Compound; Symmetry; Functional; Remark; Calculated bandgap energy [eV]
Zr3SeCl7; No. 156; HSE06; -; 1.25
Mg2Zn3Al2; No. 12; r2SCAN; -; 0.00
Sc4Hf3TiN8; R-3m; HSE06; -; 0.00
CeRhSiH; No. 129; HSE06; -; 0.00
RbScIn2Cl6; No. 148; HSE06; -; 4.09
BaYCl5; No. 15; HSE06; -; 5.57
LaPt3Cu2; No. 191; r2SCAN; -; 0.00
A-site-ordered perovskite TmCu3Fe4O12; No. 204; HSE06; 4f levels left out; 2.03
SrAl3(BO3)4; No. 155; HSE06; -; 0.31
Sr7SiN6; No. 60; HSE06; -; 2.20
CoNb2O6; C2/m; HSE06; -; 2.76
Nd2Pd2O7; Fd-3m; HSE06; 4f levels left out; 2.21
ordered Ba0.7Ca0.3; No. 38; r2SCAN; -; 0.00
Fe5O2F8; No. 4; HSE06; -; 1.35
C3H12N12O2; No. 2; HSE06; -; 4.53
Na2Cr3Te2Se4; No. 12; HSE06; -; 0.00
Li3CrO4; P212121; r²SCAN+U; -; 0.58
CaMg3Zn; No. 11; r2SCAN; -; 0.00
K2NaAsO4; P21/m; HSE06; -; 5.51
TiSnO4; I-4m2; GW (G0W0@r²SCAN); -; 4.23
NaYbMo2O8; No. 82; HSE06; -; 4.19
SrTmNpO6; P-31c; HSE06; 4f levels left out; 3.21
K2Sn3Br8; No. 12; HSE06; -; 3.22
Na6CrP4; P63mc; HSE06; -; 1.09
YRh2Ge2; No. 139; r2SCAN; -; 0.00
CaPuIrO6; No. 163; HSE06; -; 0.96
PtRhSnO6; P42nm; HSE06; -; 1.42
NaBa2PuO6; No. 225; HSE06; -; 3.48
Sr2InSn5; No. 71; r2SCAN; -; 0.00
CsLiGa2H8; R-3; HSE06; -; 6.14
Mg2CoWO6; No. 146; HSE06; -; 3.53
Cs2NaVO4; No. 11; HSE06; -; 5.58